First-principles data

RhRuLa₂Ge₂ (No. 115), (0 0 1) surface
functional: PBEsol
work function: 2.20 eV

Tc₂MoB (No. 63), (0 2 1) surface
functional: r2SCAN
work function: 4.62 eV

Ti₂Hf (No. 191), (202̄1) surface
functional: r2SCAN
work function: 3.30 eV

CaLuSi2 (P21/m), (001) surface
functional: r2SCAN
work function: 2.92 eV

Al₂GeC (No. 194), (101̄0) surface
functional: r2SCAN
work function: 3.81 eV

WZrC₂ (No. 166), (101̄4) surface
functional: r2SCAN
work function: 3.40 eV

MnFeCo (P21/m), (100) surface
functional: r2SCAN
work function: 3.84 eV

Be₂Ta₃Si (No. 70), (1 0 1) surface
functional: r2SCAN
work function: 4.71 eV

PbPt₈ (No. 139), (3 0 1) surface
functional: r2SCAN
work function: 5.24 eV

K4Nb12O19 (I4/mmm), (001) surface
functional: r2SCAN
work function: 1.86 eV

ordered Ta₀.₅Nb₀.₅ (No. 131), (2 0 1) surface
functional: r2SCAN
work function: 3.97 eV

Hf11N12 (R-3m), (0001) surface
functional: r2SCAN
work function: 5.94 eV